{"formula": "CH2CO* + O* → CHCO* + OH* on W(110)", "xc": "rev-vdW-DF2", "remark": "not checked against measurements", "surface reaction energy ΔE, each adsorbate in its own cell [eV]": 0.57}
{"formula": "a-SiO2 with a surface OH coverage of 4.1 per nm²", "case": "reaction [C2F3O2]* + HfCl4 → Cl* + [C2F3O2]HfCl3 at a full inhibitor layer of CF3COOH (bound by CF3COOH + OH* → C2O2F3* + H2O; 3.4 per nm²), 1.45 nm² supercell", "xc": "rev-vdW-DF2//r2SCAN+rVV10", "remark": "not checked against measurements; one patch of a glass that a learned potential made; the slab has a lower form", "reaction energy to the adsorbed products, relative to the separated reactants [eV]": -0.22, "energy of the separated products relative to the separated reactants [eV]": 0.20}